vacuum-separated HfO2 (001) slab containing 8 cation planes and constructed from the non-centrosymmetric orthorhombic structure (space group Pca2_1), uncapped clean surfaces, c-axis polar, sides named for the polarization inherited from the bulk on cutting; r²SCAN+rVV10 (remark: not checked against measurements; the film left that phase as it relaxed, and what it became depends on the search); cation interlayer distance d_1,2, counted from the positive polar face 2.631 Å; cation interlayer distance d_2,3, counted from the positive polar face 2.616 Å; cation interlayer distance d_3,4, counted from the positive polar face 2.603 Å; cation interlayer distance d_4,5, counted from the positive polar face 2.598 Å; cation interlayer distance d_5,6, counted from the positive polar face 2.603 Å; cation interlayer distance d_6,7, counted from the positive polar face 2.616 Å
freestanding (111)-oriented film of cubic ZrO2 (P-43m, 5 cation layers thick), 2 H2O(ads) per side per cell, cell area 45 Å²; r²SCAN+rVV10 (remark: not checked against measurements; the film left that phase as it relaxed, and what it became depends on the search; sensitive to the arrangement of H); cation layer 1–2 spacing (numbering from the higher-E_vac side) 3.067 Å; cation layer 2–3 spacing (numbering from the higher-E_vac side) 3.002 Å; cation layer 3–4 spacing (numbering from the higher-E_vac side) 2.989 Å; cation layer 4–5 spacing (numbering from the higher-E_vac side) 3.001 Å
vacuum-separated Hf0.5Zr0.5O2 (001) slab containing 2 cation planes and constructed from the non-centrosymmetric orthorhombic structure (space group Pca2_1), polar axis: c, cation order: alternating Hf/Zr planes, substitution: 2 F for one O, substitutions per face: 2 per 26 Å² cell, face labels: by as-cut polarization; r²SCAN+rVV10 (remark: not checked against measurements; the film left that phase as it relaxed, and what it became depends on the search); cation interlayer distance d_1,2, counted from the positive polar face 2.813 Å